Simulation summary

Within GAM, BaCaRu3O10 (space group No. 8) is found to have a calculated E_g of 0.0 eV.
A Sn substitutional on Hf (Sn_Hf) (13-fold site) in Hf5Te4 (space group No. 87) (1 in 15) was studied in optB88-vdW (remark: doubtful: it includes the strain energy of another functional's geometry), where its ΔE_sub equals 1.7 eV.
Within PET-OMat-S (machine-learned potential), Ni6Ag2CoCu3Sn4 (space group No. 8) is found to have an incompressibility of 131 GPa.
A Ga substitutional on Cd (Ga_Cd) in double perovskite Ba2CdWO6 (1 in 4) was studied in TM (remark: doubtful: it includes the strain energy of another functional's geometry), where its ΔE_sub equals 0.4 eV.